First-principles data

DFT (r2SCAN) run on Ca2O12SeSn2Te (space group C2) finished: E_mix (ref. CaSnTeO6 and CaSnSeO6, both P312) = 1.904 meV atom⁻¹